DFT results

LaZn (Pm-3m) (on the lattice of YZn) was studied in PBEsol, where its bulk modulus K equals 89 GPa.